DFT results

Within DFT-PBEsol, the band of the bend of OH bonded to Si (the 2nd highest in wavenumber of 3 such; one mode per cell) at the reacting site after the step O-H* + Mo(NtBu)2(NMe2)2 → O-Mo(NtBu)2(NMe2)* + HNMe2 on low-cristobalite SiO2(101) (single-silanol coverage: 4.9 nm⁻²) (1.6 nm² supercell) (remark: not checked against measurements; the product may have lower forms) is found to have an out-of-plane IR intensity per cell of 77 km/mol.